r²SCAN predicts that a (100) slab of MnZrSi in Pnma (Zr-terminated, with Mn beneath) has a surface energy per unit area of 2.46 J m-2. r2SCAN+U predicts that the (100) surface of SnVO4 in Cmmm (ending in O over SnVO2, from the bulk band edges) has an electron affinity χ of 6.48 eV.